With a learned potential, harmonic, on a structure that the potential relaxed and DFT didn't, we obtain for trigonal Zr3Hf6CsN12 in P31m, #157 a lowest Γ-point optical phonon frequency from a machine-learned potential (negative if imaginary) of 27 cm^-1, a maximum phonon frequency at Γ from a machine-learned interatomic potential (no NAC) of 706 cm^-1, a phonon ω_min over cell-doubling q (ML potential, < 0 if imaginary) of 7 cm^-1, an imaginary soft-mode frequency from an ML potential (most negative value, 0 if none) of 0 cm^-1, a maximum phonon frequency (machine-learning potential) of 730 cm^-1 and an average phonon frequency from a machine-learning interatomic potential of 344 cm^-1.

With DFT-HSE06, we obtain for hexagonal Al2HgSe2 in P-6m2, #187 a theoretical minimum direct band gap of 1.77 eV and a theoretical energy gap including spin-orbit interaction of 1.72 eV.

Calculations on the (100) facet of orthorhombic HgBaSe2 in Pca21, #29 with DFT-r2SCAN yield a surface energy γ of 0.33 J/m².

Calculations on CdInBr3 in Cmcm with r²SCAN+rVV10 yield a G of 11 GPa and an elastic modulus of 29 GPa.

With r²SCAN+rVV10, we obtain for rhombohedral La9C48O8 in R-3m, #166 a theoretical density of 4.17 g/cc, a decomposition energy ΔEd (compound minus competing phases) of 37 meV per atom, an energy of cohesion of 7.42 eV per atom and a DOS(EF) of 0.29 per eV per atom.

With r²SCAN+rVV10, we obtain for trigonal WAlCsSi2N5 in P3, #143 a magnetization M of 0.00 μ_B/atom.

With r²SCAN+rVV10, we obtain for the (210) facet of monoclinic Zr3Hf3O10Se2 in Pc, #7 a surface energy γ of 1.58 J/m².

Calculations on hexagonal Co2NiAsTe2 in P63/mmc, #194 (without spin polarization) with DFT-r2SCAN yield a theoretical density of 7.72 g/cc, an energy of cohesion of 3.63 eV per atom and a DOS(EF) of 0.356 per eV per atom.

With HSE06+D3, we obtain for HfSnS4 in P2/c a theoretical minimum direct band gap of 1.39 eV and a theoretical density of 5.41 g/cc.

Calculations on α-BaZn2As2 in Pnma with an optimally tuned hybrid (PBE-based) yield a tuned short-range Fock exchange fraction α of 24.6 % and a Wannier spread Ω of the orbital used for tuning of 4.05 Å².

With DFT-r2SCAN, we obtain for the (001) facet of monoclinic Ru2NaK3O8 in C2/c, #15 an E_ads(H) on an anion of -0.36 eV.

With r²SCAN+rVV10, we obtain for trigonal Ga2BeSbAsTe in P3m1, #156 a cell volume per atom of 24.5 Å3/atom.

Calculations on monoclinic Tl2Ge2O7 in C2/m, #12 with DFT-r2SCAN yield a theoretical band gap of 1.00 eV.

With an optimally tuned hybrid (PBE-based), we obtain for monoclinic Cd2Sb3I in C2/c, #15 a tuned short-range Fock exchange fraction α of 25.9 % and a Wannier spread Ω of the orbital used for tuning of 5.50 Å².

With DFT-HSE06, we obtain for triclinic MoNa2O4 in P-1, #2 a theoretical band gap of 6.02 eV. Experimentally, MoNa2O4 (Fd-3m) has an optical gap of 4.57 eV (absorption edge from [F(R)hv]^2 plot, UV-Vis diffuse reflectance).

With B3LYP, we obtain for triclinic BeZn11Cd11SrO24 in P1, #1 a magnetization M of 0.00 μ_B/atom.

With DFT-r2SCAN, we obtain for the (211) facet of tetragonal Al2ZnZr in P4/mmm, #123 a surface energy γ of 1.82 J/m².

Calculations on tetragonal Pd4Te in P-421c, #114 with DFT (LDA) yield a magnetization M of 0.00 μ_B/atom.

Calculations on monoclinic Cu3Sb in P21/c, #14 with DFT-PBEsol yield a theoretical density of 8.16 g/cc, a decomposition energy ΔEd (compound minus competing phases) of 68 meV per atom and a DOS(EF) of 0.32 per eV per atom.

With DFT-r2SCAN, we obtain for orthorhombic HfC2N4 in Pbcn, #60 a theoretical density of 3.80 g/cc, a decomposition energy ΔEd (compound minus competing phases) of 25 meV per atom and an energy of cohesion of 6.45 eV per atom.

Calculations on the (001) facet of monoclinic Cu3YO6 in C2/m, #12 with r²SCAN+U+rVV10 yield an ionization energy of 6.39 eV.

With DFT-r2SCAN, we obtain for Ni9Pd2B10 in C2/m a theoretical density of 7.92 g/cc, a decomposition energy ΔEd (compound minus competing phases) of 33 meV per atom, an energy of cohesion of 5.55 eV per atom and a DOS(EF) of 0.25 per eV per atom.

With DFT-r2SCAN, we obtain for the (111) facet of L12 AlHf3 a surface energy γ of 1.92 J/m².

With DFT-r2SCAN, we obtain for Y5MnGa3 in P63/mcm a cell volume per atom of 24.6 Å3/atom.